DFT results

Q: What does DFT-HSE06 give for Zn on the In site complexed with Sn on the In site (Zn_In–Sn_In) in cubic indium sesquioxide (charge +1, spin 1/2, on the In site with 6 O at a mean 2.19 Å and the In site with 6 O at a mean 2.19 Å, about C1 symmetry, nucleus: Zn with 4 O at 2.01 to 2.15 Å, part of the defect, 2.63 Å from the atom with the most spin) (remark: a lower, rearranged state exists; the isotropic part lacks core polarization)?
A: The ⁶⁷Zn A-tensor principal value closest to zero is -16.3 MHz, the middle ⁶⁷Zn A-tensor principal value (ordered by magnitude) is -19.7 MHz and the largest-magnitude principal value of the ⁶⁷Zn hyperfine tensor is -20.4 MHz.

Task: estimate the DFT-HSE06 result for the O vacancy complexed with Cu on the Zn site (V_O–Cu_Zn) in zinc(II) oxide (charge 0, spin 1/2, about Cs symmetry, nucleus: Zn with 4 O at 1.96 to 2.00 Å, 3.22 Å from the atom with the most spin, mean of 2 alike) (remark: this charge is never the stable one; the isotropic part lacks core polarization).
Answer: ⁶⁷Zn A-tensor principal value closest to zero -1.27 MHz, middle ⁶⁷Zn A-tensor principal value (ordered by magnitude) -1.50 MHz and largest-magnitude principal value of the ⁶⁷Zn hyperfine tensor -2.13 MHz